stannite Cu2HgSiTe4 [I-42m] / HSE / calculated direct gap E$_{g}$,dir: 0.838 eV
bismuth oxyselenide [I4/mmm, no. 139], pressure: 10 GPa / PBE0 / calculated direct gap E$_{g}$,dir: 2.945 eV
chalcopyrite copper gallium diselenide / GGA-PBEsol (remark: doubtful: the gap is so narrow that the bands may be crossed or inverted) / calculated direct gap E$_{g}$,dir: 0.121 eV [measured: band gap 1.67 eV (chalcopyrite, direct)]
Zr$_{2}$Sn$_{2}$PtS$_{10}$ [P$\bar{3}$m1, no. 164] / vdW-DF-cx / calculated direct gap E$_{g}$,dir: 1.121 eV
ordered In$_{0.5}$Al$_{0.5}$P$_{0.5}$Sb$_{0.5}$ [R3m, no. 160], at the lattice parameters of GaAlPSb / M06-SX / calculated direct gap E$_{g}$,dir: 0.507 eV
ordered Sc$_{0.5}$Al$_{0.5}$N [P3m1, no. 156], pressure: 7.5 GPa / evGW0@r²SCAN / calculated direct gap E$_{g}$,dir: 4.989 eV
KTaAs$_{2}$ [I$\bar{4}$2d, no. 122], biaxially strained by -0.8% in the (001) plane / evGW@r²SCAN / calculated direct gap E$_{g}$,dir: 1.280 eV
ordered Cs$_{0.5}$Rb$_{0.5}$Se [Pmc2$_{1}$, no. 26] / DD-RSH-CAM / calculated direct gap E$_{g}$,dir: 3.273 eV
NaMg$_{4}$As$_{3}$ [R$\bar{3}$m, no. 166] / GGA-PBEsol / calculated direct gap E$_{g}$,dir: 0.814 eV
AcAgOSe [P4/nmm, no. 129] / GGA-PBEsol / calculated direct gap E$_{g}$,dir: 0.961 eV
IrSnTe [P2$_{1}$/c, no. 14], under biaxial strain of -4.5% in the (001) plane, other dimensions fixed / HISS+SOC / calculated direct gap E$_{g}$,dir: 1.307 eV / energy relative to the unstrained structure: 105.2 meV atom⁻¹ / average of the two in-plane principal stresses (tension taken as positive): -18.91 GPa
NaScSTe [Cc, no. 9] / DD-r²SCANH / calculated direct gap E$_{g}$,dir: 3.024 eV
ordered Sc$_{0.25}$In$_{0.5}$Ga$_{0.25}$N [Pmm2, no. 25] / DSH / calculated direct gap E$_{g}$,dir: 1.693 eV
1T-HfS2 [P-3m1], +4.5% shear strain between [1-100] and [11-20] / rVV10 / calculated direct gap E$_{g}$,dir: 1.668 eV
MgHg2Zn3Te6 [P3m1], -1.2% uniaxial strain along [0001] / HSE / calculated direct gap E$_{g}$,dir: 1.188 eV / energy relative to the unstrained structure: 1.000 meV atom⁻¹ / uniaxial tensile stress (negative in compression): -0.835 GPa
LiMg$_{2}$GaS$_{4}$ [I$\bar{4}$2m, no. 121] / GGA-PBEsol / calculated direct gap E$_{g}$,dir: 3.143 eV